r2SCAN+rVV10 gives orthorhombic Cl4N2ZnZr2 (Pmm2) a formation enthalpy of -1.88 eV atom⁻¹.